Computed values

amorphous InGaZnO4 (cooled at 3 K/ps), Ga atom (bonded to 4 O; 3.61 Å from the defect) at an O vacancy (charge +2; the missing O was bonded to 3 In; nearest metals In at 1.9 Å, In at 2.3 Å, In at 2.3 Å, Ga at 3.0 Å and Ga at 3.5 Å) / LAK on r²SCAN geometries (remark: such values missed their lab check; a learned potential made the glass) / ⁷¹Ga quadrupolar coupling constant C_Q -22.8 MHz